First-principles data

Crystal & Space group & Theory & Polycrystalline shear modulus in the Voigt-Reuss-Hill approximation [GPa] & Young's modulus E in the Hill approximation [GPa] & C$_{11}$ [GPa] & C$_{12}$ [GPa] & C$_{13}$ [GPa] & C$_{33}$ [GPa] \\
\hline
TaSiC$_{2}$ & R3m & PET-OMat-S (machine-learned potential) & 88.45 & 230.2 & 353.5 & 111.8 & 101.2 & 400.9 \\